Q: What does DFT (r2SCAN) give for neutral H at an interstitial site in La8As3PSe4 (space group #166) (32-atom cell)?
A: The largest shift of a host atom is 0.138 Å.

Task: estimate the DFT (r2SCAN) result for Ta2WGe3Si3 (space group #5).
Answer: volume 14.9 Å³/atom

Task: estimate the DFT (r2SCAN) result for a neutral Zn-on-Au antisite defect in Nb4AuZnC2 (space group #187) (32-atom cell, from the pure elements).
Answer: defect formation energy 0.17 eV

Task: estimate the DFT (PBEsol) result for a neutral Ir monovacancy in IrRh2NiAl4 (space group #166) (32-atom cell).
Answer: density of states within about 0.4 eV of the Fermi level 0.422 states/eV per atom

Q: What does DFT (PBEsol) give for the neutral F self-interstitial in Ag3TiF7 (space group #160) (33-atom cell)?
A: The net spin moment of the cell is 1 μB and the largest spin moment on one atom is 0.215 μB.

Q: What does hybrid DFT (HSE06) give for Rb2PdI6 (space group Fm-3m)?
A: The computed widest gap near the Fermi level is 0.708 eV and the computed gap between filled and empty levels is 0.708 eV.

Q: What does DFT (r2SCAN) give for a (110)-oriented surface of Mg3Ir2Ag (space group #123) (11.2 Å film)?
A: The mean distance to the nearest neighbour is 2.675 Å, the distance between the film's outermost nuclei is 9.238 Å and the shortest distance between two atoms is 2.620 Å.

Task: estimate the HSE06+D3(BJ) result for Hf2TiTe9 (space group #2).
Answer: computed band gap 0.00 eV

Task: estimate the DFT (r2SCAN) result for substitutional Pb on the Ga site in Ba2Mg6Ga3 (space group #157) (1 in 9).
Answer: substitution energy -0.59 eV

Task: estimate the DFT (r2SCAN) result for substitutional In on the Si site in LuAuSi (space group #187) (1 in 8).
Answer: density of states within about 0.4 eV of the Fermi level 0.181 states/eV per atom

Task: estimate the DFT (r2SCAN) result for a (101)-oriented surface of Nb5Mo4Cu (space group #123) (9.4 Å film).
Answer: work function 3.56 eV

Task: estimate the EV93 result for Y3SnTe2 (space group #12).
Answer: density of states within about 0.4 eV of the Fermi level 0.348 states/eV per atom

Q: What does PBEsol+DMFT give for substitutional Mn on the Cu site in stannite Cu2ZnSnS4 (1 in 8)?
A: The largest lasting moment of a d shell in the paramagnet is 4.746 μB and the largest instantaneous moment of a d shell is 4.774 μB.

Q: What does hybrid DFT (HSE06) give for the (010) surface of SrAgVTe3 (space group P21/m) (8.4 Å film)?
A: The computed band gap is 0.76 eV.

Task: estimate the hybrid DFT (HSE06) result for a (10-10)-oriented surface of MgRuAs (space group #189) (11.6 Å film).
Answer: work function 4.15 eV

Q: What does SOGGA give for a (110)-oriented surface of Sr4ZnIn3 (space group #123) (8.3 Å film) (remark: doubtful)?
A: The density of states within about 0.2 eV of the Fermi level is 0.863 states/eV per atom.